Calculated properties

- isolated xenon atom on freestanding graphene with a one-ring, six-atom nanopore whose 6 rim carbons are replaced by nitrogen, at the transition state for passing through: r2SCAN+rVV10 guest–midplane distance 0.01 angstrom, lateral distance from the defect center 0.00 angstrom, Bader effective charge of Xe 0.14 e, d_min(guest Xe–sheet N) 2.89 angstrom, average in-plane displacement of the opening's nearest atoms away from the guest 0.05 angstrom, maximum atomic displacement Δr_max within the membrane 0.06 angstrom
- isolated slab with 8 metal-atom layers built from bulk ferroelectric Pca21 HfO2 in the (011) orientation, polar axis c, with 2 × (O replaced by 2 F) on each face per 37 Å² cell: r2SCAN+rVV10 (remark: not checked against measurements; the k-mesh can miss a band edge) ionisation energy of the positively polarised face 8.04 eV, ionisation energy I of the surface with negative bound charge 9.98 eV, depth of the conduction band minimum below the vacuum level of the positive polar face 4.50 eV, depth of the conduction band minimum below the vacuum level of the negative polar face 6.45 eV, theoretical band gap Eg (counting any surface states) 3.5 eV
- gas-phase reaction WF3Cl3 → WF2Cl3 + F: PBE0-D3(BJ) W-F bond length to the leaving ligand in the reactant 1.846 angstrom, overall Wiberg-Mayer bond order between the leaving ligand and the rest of the complex 0.77, relaxed force constant of the bond that breaks 453 N/m, Bader charge of the leaving ligand in the reactant -0.59 e, electronic bond dissociation energy without fragment relaxation 464 kJ/mol
- Mg and Ti co-doped wurtzite GaN (25% and 25% of cation sites, respectively), stress-free, one quasi-random Ga24Mg12Ti12N48 cell, uniform polarization reversal through the layered hexagonal structure: r2SCAN (remark: not checked against measurements) barrier height for polarization switching 157.5 meV per formula unit, energy of the switched state referenced to the as-built state, dopants staying on the same sites 16.6 meV per formula unit, ferroelectric polarization Ps along c, half of the total reversal 2P_s 118.6 μC/cm²
- vacuum-separated ZrO2 (111) slab containing 8 cation layers and constructed from the monoclinic structure (space group P21/c), bare: PBEsol on r2SCAN+rVV10 geometries (remark: not checked against measurements) surface energy (mean of both faces) 1.3 J m-2, E − E(bulk monoclinic P21/c) 247.2 meV per cation, abs. face-to-face vacuum-level offset 0.00 eV
- the gas-phase dissociative electron attachment e⁻ + GeMe(NH2) → GeMe + NH2⁻: ωB97M-V//ωB97X-D3(BJ) (remark: not checked against measurements) thermodynamic threshold energy at 0 K 3.09 eV
- breaking of the silicon-silicon bond in Si(SiH3)2(OH)-SiH3 (a molecular model of silicon) by NH3 under aqueous conditions, 3 further explicit waters, etchant at 1 mol/L, direct path with no adduct: LC-ωPBE-D3(BJ)/SMD//B3LYP-D4 (remark: this method missed its lab check) activation free energy at 25 °C (largest rise from the reactants or any earlier minimum) 132.3 kJ/mol, log10 of the Eyring rate constant per bond (s⁻¹) at 25 °C and 1 M etchant -10.4
- bixbyite In2O3 (Ia-3), S replacing O, net spin 1 μB at charge +1 and 0 μB at charge 0: HISS (remark: one charge is never the lowest (negative U); such barriers missed their lab check, and real ones can be far lower) classical thermal barrier for electron capture from the 1D configuration-coordinate model, starting charge state +1 0.05 eV, Marcus activation energy for electron capture by the defect in charge state +1 0.16 eV